Crystal	Symmetry	Theory	Lowest ω_opt(Γ) (< 0 if imaginary) [cm-1]
Ni3 Pd1 S4	P-43m, No. 215	PET-OMat-S (machine-learned potential)	103.8